Q: What does r²SCAN ΔSCF on r²SCAN+rVV10 geometries give for a surface Hf atom (bonded to 5 O and F, and to F of the adsorbate; 3.2 Å below the adsorbate-free surface's top heavy atom; one of 2 alike) beside reacted XeF2 (split into Xe (with no bond to the surface) and 2 × F (on Hf)) on amorphous HfO$_2$ with 6.7 F atoms/nm² (surface concentration Γ = 0.84 nm⁻²) (remark: its lab check passed, but had no case like this; one small patch, and a learned potential made the glass; the surface is metastable, as it has a lower form; other products may be lower; less sure for a transition metal in a compound)?
A: The Hf 4f7/2 binding energy shift relative to the substrate peak is 0.42 eV, the initial-state component of the Hf 4f7/2 binding energy shift with respect to the substrate line is 0.15 eV and the final-state (screening) contribution to the Hf 4f7/2 binding energy shift from the substrate line is 0.27 eV.